[TM] Ba₂TcO₄ [I4/mmm]: calculated band gap Eg = 0.0 eV
[HSE] Zr₂MnIn [P4/mmm], at p = 7.5 GPa: calculated band gap Eg = 0.0 eV